formula & space group & method & average volume per atom [Å^3/atom] \\
\hline
AgRuSc$_2$C & P4/mmm, #123 & vdW-DF2 & 17.4 \\
ordered Cd$_{0.5}$Hg$_{0.25}$Zn$_{0.25}$Te & Pm, #6 & DFT-PBEsol & 32.6 \\